crystal & space group & system & functional & result \\
\hline
V2CN & P-3m1 & +1% uniaxial strain along [0001] & PBEsol & average volume per atom 8.8 Å³ per atom \\
MoB$_2$ (molybdenum diboride) & P6$_3$/mmc, no. 194 & - & PET-OMAD-S (machine-learned potential) & min. optical phonon freq. at Γ (imag. as negative) 114.6 cm⁻¹ \\